[DFT (r2SCAN)] Ti₆Sn₂N (titanium tin nitride) (#164), (0001) surface, outermost layer Ti₃Sn, subsurface N: outer atoms move out from slab middle (Sn) = 0.29 Å, outer atoms move out from slab middle (Ti) = -0.06 Å
[DFT (r2SCAN)] NiTi2S4 (C2/m), (40-1) surface, ending in S over Ti: outer atoms move out from slab middle (S) = -0.03 Å